Calculated properties

magnesium titanium oxide MgTi₃O₆, slab cut parallel to the (112̄0) plane, slab thickness of about 8 Å, indexed in the ordered cell, O atoms nearest the surface replaced with Se | DFT (r2SCAN) | E_vac − E_CBM: 4.9 eV
SrSO3 in P21/m, (010) surface, 7.9 Å film | DFT-PBEsol | E_vac − E_CBM: 1.8 eV
WSnS₃Te(010) surface in Imm2, 8.7 Å thick film | DFT (r2SCAN) | E_vac − E_CBM: 4.6 eV
Bi₂Sb₂S₃Te₃ in P2/m, ultrathin sheet, 3-layer | r2SCAN+D3(BJ) | E_vac − E_CBM: 4.8 eV
yttrium indium iodide YInI₆ in C2, ultrathin sheet, 3-layer | MS1 | E_vac − E_CBM: 4.5 eV
rubidium potassium niobium oxide RbK₂NbO₄ in I4̄2m, (100) slab, 5.9 Å thick film | DFT-PBEsol | E_vac − E_CBM: 1.2 eV
Ag2TeI6 in P-31m, sheet, 4 layers | HSE06+D3 | E_vac − E_CBM: 4.3 eV
CaAg₂SiSe₄(100) surface in I222, 7.0 Å thick film | DFT (r2SCAN) | E_vac − E_CBM: 4.2 eV